With derived from G0W0 with the Bethe-Salpeter equation (from r2SCAN), we obtain for yttrium oxide bromide (YOBr) (R-3m) a theoretical distance of the optical gap E_opt from 5.2 eV of 0.30 eV.

Calculations on potassium magnesium trichloride (KMgCl3) (Pm-3m) with derived from G0W0 with the Bethe-Salpeter equation (from r2SCAN) yield a theoretical distance of the optical gap E_opt from 5.2 eV of 1.94 eV.

Calculations on KAlSCl2 (Ima2) with derived from G0W0 with the Bethe-Salpeter equation (from r2SCAN) yield a theoretical distance of the optical gap E_opt from 5.2 eV of 0.22 eV.